Calculated properties

| crystal | case | functional | remark | log10 of an upper bound on the high-pressure rate constant in s⁻¹ (200 °C) | log10 of an upper bound on the high-pressure rate constant in s⁻¹ (300 °C) | log10 of an upper bound on the high-pressure rate constant in s⁻¹ (400 °C) |
|---|---|---|---|---|---|---|
| the gas-phase reaction AlCl(OiPr)2 → AlCl(OiPr) + OiPr | - | a collision-limit estimate on PBE0-D3(BJ) | not checked against measurements | -29.7 | -21.0 | -14.8 |
| the gas-phase reaction Rh(allyl)(cod) → Rh(allyl) + cod | cod: 1,5-cyclooctadiene | a collision-limit estimate on ωB97M-V//PBE0-D3(BJ) | not checked against measurements | -10.4 | -5.1 | -1.4 |
| gas-phase reaction GaH2(SH) → GaH2 + SH | - | a collision-limit estimate on ωB97M-V//PBE0-D3(BJ) | not checked against measurements | -23.2 | -16.2 | -11.2 |
| gas-phase reaction NbCl5(thf) → NbCl5 + THF | thf: tetrahydrofuran | a collision-limit estimate on r²SCAN-D4//PBE0-D3(BJ) | not checked against measurements | 9.1 | 10.7 | 11.9 |